First-principles data

- half-Heusler ThRhSb (110) surface, 9.4 Å film: DFT-r2SCAN CBM depth below vacuum 3.17 eV